First-principles data

Within DFT (LDA), Ni (space group Fm-3m) is found to have a bulk modulus B of 260 GPa. In experiments on Ni (Fm-3m), the bulk modulus is 176 GPa (polycrystal, annealed, commercial purity).

Within r2SCAN+SOC, ThSbS (space group P4/nmm, No. 129) is found to have a N(E) within ~0.2 eV of EF of 0.400 states/eV per atom.